Within RPBE at r²SCAN's lattice, the V_Si-P_Si associate in beta-Si3N4 in #176 (charge -3, Cs symmetry) (remark: further local modes may be missing) is found to have a d_min(P–N) at the defect of 1.511 angstrom.